DFT results

With Boltzmann equation in r2SCAN+U+rVV10, we obtain for Ni2MnCl6 (P-3m1) (temperature: 300) (remark: without scattering by spins) a r2SCAN+U+rVV10 mean lattice thermal conductivity κl at room temperature of 6.8 W/m·K, a lattice thermal conductivity along the least conductive direction at room temperature (BTE, r2SCAN+U) of 0.79 W/m·K and a ratio of maximum to minimum directional lattice thermal conductivity at room temperature from the Boltzmann transport equation with r2SCAN+U of 12.52.